Within ωB97M-V/SMD//B3LYP-D4, the fourth first-order saddle point for hydrolytic rupture of the Si-O bond of the SiF3-OSi(OH)3 cluster (a model of SiO2) in aqueous solution (4 further explicit waters, in pure water, associative path; at this point: Si-O breaks) is found to have a bond order (Wiberg) of the Si–O linkage to the departing fragment of 0.16, a central Si atomic charge (IAO) of 2.08 e and a partial charge on the leaving oxygen from intrinsic atomic orbital analysis of -0.90 e. The N-Si pair (N_O–Si_Y) in bixbyite yttrium(III) oxide (charge +3, spin 1/2, on the Y site with 6 O at a mean 2.28 Å, about C1 symmetry, nucleus: Y with 6 O at 2.18 to 2.47 Å, 3.37 Å from the atom with the most spin) was studied in r2SCAN on HSE06 geometries (remark: the isotropic part lacks core polarization), where its ⁸⁹Y Fermi contact coupling a_iso equals -7.10 MHz and its ⁸⁹Y uniaxial hyperfine constant (A∥ − a_iso)/2 equals -0.98 MHz. The etch step SF4(g) → F (on 1 Al) + SF3 (on 1 O) (SF4 breaking its S-F bond) on adsorbate-free α-Al2O3(1-102) (A_cell = 1.22 nm²) was studied in HSE06-D3(BJ)//r2SCAN+rVV10, where its calculated gap between the highest occupied and lowest unoccupied levels of the thin slab before reaction, including surface states equals 5.75 eV, its position of the slab's highest filled level prior to reaction, with the vacuum level set to zero equals -7.39 eV, its lowest unoccupied level of the slab relative to the vacuum level before reaction equals -1.64 eV and its calculated thin-slab band gap including surface states with the products adsorbed equals 5.23 eV. the intermediate in the aqueous oxidation of the Si-C bond of Si(OH)2F-CH2SiH3 (a cluster model of SiC or SiCO) by HO2⁻ (3 further explicit waters, etchant at 1 mol/L, multistep oxidation; at this point: adduct) was studied in ωB97M-V/SMD//B3LYP-D4, where its bond order (Wiberg) of the Si–C linkage to the departing fragment equals 0.72, its central Si atomic charge (IAO) equals 1.81 e and its partial charge on the leaving carbon from intrinsic atomic orbital analysis equals -1.12 e. A primary knock-on tungsten atom in WSe2 (tungsten diselenide) (2H polytype (6 Se neighbours), 150-atom box at 0 K on the r2SCAN+rVV10 lattice, knock-on aimed ~3° off one bond, into its partner, 3° from head-on at a bonded neighbour, 131° from the c axis, clearing the Se atom 2.5 Å ahead by 0.1 Å, single 17.2 eV knock-on run) was studied in RPBE on r2SCAN geometries (remark: not checked against measurements), where its trajectory's peak potential energy above that of the defect-free crystal equals 14.61 eV. Si–N bond cleavage by H3PO4 together with H3O⁺ in the silicon nitride cluster model Si(NH2)2(OH)-NH2 in aqueous solution (associative mechanism, 3 additional explicit waters, preformed etchant complex at 1 mol/L) was studied in LC-ωPBE-D3(BJ)/SMD//B3LYP-D4 (remark: this method missed its lab check), where its Gibbs energy change ΔG for forming the prereaction complex from the separated reactants at 25 °C equals -44.0 kJ/mol, its Gibbs energy change from the separated reactants to the first intermediate (adduct) at 25 °C equals -112.5 kJ/mol, its TS2 free energy referenced to the free reactants (H-transfer step, T = 25 °C) equals -99.8 kJ/mol, its Gibbs free energy of the second intermediate (adduct) relative to the separated reactants at 25 °C equals -111.5 kJ/mol, its Gibbs free energy of TS3 (Si-O bond formation) relative to the separated reactants at 25 °C equals -80.0 kJ/mol and its Gibbs free energy of the third intermediate (adduct) relative to the separated reactants at 25 °C equals -132.4 kJ/mol. Within r2SCAN with half a core hole, an O atom (neighbours In at 2.07 Å (which has 5 O), In at 2.08 Å (5 O), In at 2.08 Å (6 O)) in amorphous In-Zn-O with In:Zn = 5:1 (pristine structure from quench run 6, 1 eV line broadening, absolute energy scale set by the measured peak of ZnO) (remark: not checked against measurements; a learned potential made the glass) is found to have a cross section at the 1st of 4 maxima in the O K-edge NEXAFS spectrum of 1.13 Mb, an oxygen K-edge photoabsorption cross section at peak 2 of 4 of 0.65 Mb, an O K-edge absorption cross section at the 3rd of 4 peaks of 0.86 Mb and a σ_peak (O K-edge, peak 4 of 4) of 0.55 Mb. The Y-Y pair (Y_Zr–Y_Zr) in m-zirconium oxide (lowest-energy configuration for each charge state) was studied in DD-r2SCAN (remark: not checked against measurements), where its P_min (q = 0), lowest principal value of the elastic dipole tensor Pij (P > 0 for expansion) equals 7.6 eV, its second-largest principal component of the elastic dipole tensor for charge state 0 (positive if the defect expands the lattice) equals 18.4 eV and its largest principal value of the elastic dipole tensor in charge state 0 (positive for lattice expansion) equals 25.1 eV.